Simulation summary

InAlSc6N8 (No. 3)
functional: LDA
remark: doubtful: it includes the strain energy of another functional's geometry
energy of mixing from Sc3InN4 and Sc3AlN4 in the P2/c structure: 14.75 meV/atom